Simulation summary

| Compound | System | Theory | Remark | ²⁹Si isotropic hf coupling (A_xx + A_yy + A_zz)/3 [MHz] | Anisotropic HF interaction constant b for ²⁹Si (defined by A∥ = a + 2b) [MHz] |
|---|---|---|---|---|---|
| silicon | defect pair of a substitutional Ge atom and an interstitial C atom, charge -1, spin 1/2, about Cs symmetry, nucleus: Si with 1 C at 1.80 Å and 3 Si at 2.32 to 2.44 Å, 2.72 Å from the atom with the most spin | DD-PBE0 on HSE06 geometries | the isotropic part lacks core polarization | -46.2 | -0.60 |